{"compound": "Tl2SrSnO6", "space_group": "R3, #146", "method": "DFT (r2SCAN)", "electron mass (in the ab plane) [m_e]": 0.24, "electron mass (along c) [m_e]": 0.25}
{"compound": "ErAuIn", "space_group": "P-62m, #189", "method": "DFT (r2SCAN)", "width of hyperbolic range [eV]": 0.31, "mean interband ε2 from 800 to 2500 nm": 26}
{"compound": "Zn2Co3O8", "space_group": "P-1", "method": "r²SCAN+U", "energy above hull [meV/atom]": 148, "density [g/cm³]": 5.68}
{"compound": "SrNbO3", "space_group": "R-3c, #167", "method": "DFT (r2SCAN)", "nearest neighbours (Nb–O) [Å]": 2.02, "nearest neighbours (Sr–O) [Å]": 2.66}